DFT results

ZrSSe [P3m1], neutral sulfur on the selenium site (site 2 of 3), 36-atom simulation cell, with respect to the elemental phases by r2SCAN+D3(BJ) → formation energy E_f -0.45 eV
LiSbS2 [C2/c], neutral Sb vacancy, 32-atom cell, from the pure elements by SevenNet-0 (machine-learned potential) → formation energy E_f 0.03 eV
ZnMgSi2N4 [P21], neutral nitrogen vacancy (site 1 of 4), 32-atom simulation cell, with respect to the elemental phases by r2SCAN (remark: doubtful: it includes the strain energy of another functional's geometry) → formation energy E_f 5.77 eV
InMg5 [P-62m], neutral magnesium vacancy (next to 3 In and 9 Mg), supercell size: 36 atoms, chemical potential limit: Mg-rich by LAK (remark: doubtful: it includes the strain energy of another functional's geometry) → formation energy E_f 0.45 eV